DFT results

surface-hydroxylated (0001) α-Al2O3 (areal density of bridging OH = 15.3 nm⁻²), Mg atom (bonded to 3 O of the surface) of the adsorbed product of the step O-H* + O-Mg(C5H5)* → (O)2Mg* + CpH (earlier: MgCp2 binds at O-H and loses Cp as CpH), at a coverage of 0.73/nm² by r2SCAN+rVV10 (remark: the product may have lower forms) => shortest Mg–O_surf bond distance 1.82 Å, maximum Mg–O bond distance to the substrate 1.89 Å, z coordinate relative to the highest non-hydrogen atom of the slab without adsorbate 0.4 Å